Computed values

The reaction O-H* + Mo(NMe2)4 → O-Mo(NMe2)3* + HNMe2 (Mo(NMe2)4 = tetrakis(dimethylamido)molybdenum) at a full inhibitor layer of bis(dimethylamino)dimethylsilane (bound by SiMe2(NMe2)2 + H* → SiC4H12N* + C2H7N; 1.8 per nm²), less one molecule per cell, on amorphous Al2O3 with 7.2 OH per nm² (1.11 nm² cell) was studied in r2SCAN+rVV10 (remark: not checked against measurements; an unconfirmed saddle; one patch of a glass that a learned potential made; the slab has a lower form), where its apparent barrier (transition state vs. separated reactants) equals -0.89 eV and its ETS(inhibited) − ETS(uninhibited), each at its best site equals 0.25 eV.
The reaction MoO2Cl2 → MoOCl2* + O* at a full inhibitor layer of 1-hexyne (bound by BuCCH → C6H9* + ½ H2; 5.9 per nm²) on pristine Mo(110) (lateral cell area: 1.54 nm²) was studied in optB88-vdW//r2SCAN+rVV10 (remark: not checked against measurements; from a constrained structure, not a true saddle; the inhibitors move aside, over an unknown barrier; the top may be a constrained point on the way into the layer), where its apparent barrier (transition state vs. separated reactants) equals 2.14 eV and its ETS(inhibited) − ETS(uninhibited), each at its best site equals 6.77 eV.
Within rev-vdW-DF2 on r2SCAN+rVV10 geometries, the reaction Si-O + H2S → Si-SH + H-O of one molecule with one Si-O bond in amorphous phase of SiO₂ (one typical bond, r = 1.61 Å, θ(Si–O–Si) = 158°, nearest neighbors of attacked Si: 4 O, of leaving O: 2 Si) (remark: barely checked against measurements; a learned potential made the glass; probably about 0.2 eV too low, to judge by coupled cluster on molecules) is found to have an energy of the transition state with respect to the separated reactants (free molecule and glass) of 1.96 eV and a reaction barrier measured from the molecule's most stable state beside the bond of 2.27 eV.
Within rev-vdW-DF2//r2SCAN+rVV10, the reaction MoO2Cl2 → MoOCl2* + O* at a full inhibitor layer of pyridine (bound by pyridine → C5H4N* + ½ H2; 4.7 per nm²) on pristine W(110) (lateral cell area: 1.48 nm²) (remark: not checked against measurements; the inhibitors move aside, over an unknown barrier; the top may be a constrained point on the way into the layer) is found to have an apparent barrier (transition state vs. separated reactants) of -0.26 eV and an ETS(inhibited) − ETS(uninhibited), each at its best site of 4.11 eV.
Within rev-vdW-DF2//r2SCAN+rVV10, the reaction HfCl4 → HfCl3* + Cl* on hydroxylated hexagonal La₂O₃(0001) slab with a surface OH concentration of 10.0 nm⁻² (lateral cell area: 1.20 nm²) (remark: r2SCAN+rVV10 missed its lab check on barriers; other bonds change too; the slab has a lower form; the surface has many forms, and lower ones may exist) is found to have an apparent barrier (transition state vs. separated reactants) of -2.73 eV.
The reaction Si-N + HF → Si-F + H-N of one molecule with one Si-N bond in amorphous hydrogenated silicon-rich nitride (SiN:H) with 13 atomic percent hydrogen (simulation cell Si₅₂N₅₆H₁₆) (one scissile bond of 1.78 Å, chosen for a low-energy TS, Si under attack linked to 3 N and 1 Si, leaving-group N linked to 3 Si at 103° and 113° to the scissile bond) was studied in rev-vdW-DF2 on r2SCAN+rVV10 geometries (remark: barely checked against measurements; the glass is a bond-switching model; probably about 0.2 eV too low, to judge by coupled cluster on molecules; the attacked bond doesn't fully break), where its energy of the transition state with respect to the separated reactants (free molecule and glass) equals -0.22 eV and its reaction barrier measured from the molecule's most stable state beside the bond equals 0.27 eV.
The reaction Si-Si + H2 → Si-H + H-Si of one molecule with one Si-Si bond in non-crystalline SiC hydrogenated to 42 at.% H (cell formula Si₄₀C₄₄H₆₀) (site-averaged over 3 representative bonds) was studied in r2SCAN on r2SCAN+rVV10 geometries (remark: barely checked against measurements; the glass is a bond-switching model; probably about 0.2 eV too low, to judge by coupled cluster on molecules; at some sites a higher saddle may lie on the way; at some sites the search may have missed a lower form), where its energy of the transition state with respect to the separated reactants (free molecule and glass) equals 3.09 eV.
The reaction Ru(tmm)(CO)3 → Ru(tmm)(CO)2* + CO (Ru(tmm)(CO)3 = tricarbonyl(trimethylenemethane)ruthenium) at a full inhibitor layer of trichloro(propyl)silane (bound by Si(nPr)Cl3 + H* → SiC3H7Cl2* + HCl; 2.6 per nm²), less one molecule per cell, on amorphous Si3N4 with 4.3 NH2 and 4.3 NH per nm² (1.16 nm² cell) was studied in optB88-vdW//r2SCAN+rVV10 (remark: not checked against measurements; an unconfirmed saddle; its edge-sharing tetrahedra may be unusually reactive; one patch of a glass that a learned potential made; the slab has a lower form), where its apparent barrier (transition state vs. separated reactants) equals 1.27 eV, its reaction barrier from the adsorbed state equals 1.93 eV and its ETS(inhibited) − ETS(uninhibited), each at its best site equals 0.56 eV.